H adatom on the Ir(211) surface with an initial NH areal density of 9.1 nm⁻², slab cell with a surface area of 1.09 nm²
functional: rev-vdW-DF2
remark: this method missed its lab check on clean surfaces; the layer rearranges into a higher form than its reference, and a lower one may exist
formation energy referenced to gas-phase H2: -0.30 eV
ΔΔE_ads vs. clean surface (positive = weaker binding): 0.47 eV